Computed values

- SnB2TiO6 (R-3), Ta substituting for Ti, 1 in 4: r2SCAN (remark: doubtful: the cells may differ in a second way, such as a distortion that only some of them made, so their differences needn't come from the stated change) substitution energy 1.3 eV
- GeAs2Te4 (R-3m), Sb substituting for As, 1 in 8: PET-OMat-S (machine-learned potential) (remark: doubtful: it includes the strain energy of another functional's geometry) substitution energy -0.2 eV
- Ga₃AlN₃As (Cm, no. 8), indium at the aluminum position (site 1 of 2), 1 out of 4: HSE06 (remark: doubtful: it includes the strain energy of another functional's geometry) substitution energy 2.4 eV
- Mn₂IrCo₂PtAl₂ (P4̄m2, no. 115), iron at the cobalt position (site 1 of 2), 1 out of 8: r2SCAN substitution energy 0.8 eV
- antiperovskite La₃AlN (Pm3̄m, no. 221), germanium at the aluminum position, 1 out of 8: r2SCAN+SOC substitution energy -0.9 eV
- Cd₂GeAs₄ (Pnma, no. 62), antimony at the cadmium position, 1 out of 8: PET-OMat-S (machine-learned potential) substitution energy 1.1 eV
- WGe₂ (I4/mmm, no. 139), manganese at the germanium position, 1 out of 18: HSE06 (remark: doubtful: it includes the strain energy of another functional's geometry) substitution energy 0.5 eV
- Sn₂TiO₄ (P4₂/mbc, no. 135), platinum at the tin position, 1 out of 8: HSE06 (remark: doubtful: it includes the strain energy of another functional's geometry) substitution energy 3.9 eV
- Ti₅Te₄ (I4/m, no. 87), bromine at the tellurium position, 1 out of 12: HSE06 (remark: doubtful: it includes the strain energy of another functional's geometry) substitution energy 0.7 eV
- In₂Al₅P₃As₄ (R3m, no. 160), sulfur at the arsenic position (site 3 of 4), 1 out of 12: PET-OMat-S (machine-learned potential) substitution energy -0.2 eV
- RuRh4Al5 (P4/mmm), Pd substituting for Ru, 1 in 4: PBEsol substitution energy -0.6 eV
- BaMg₂AgGa (I4mm, no. 107), lanthanum at the barium position, 1 out of 5: PBEsol substitution energy -0.2 eV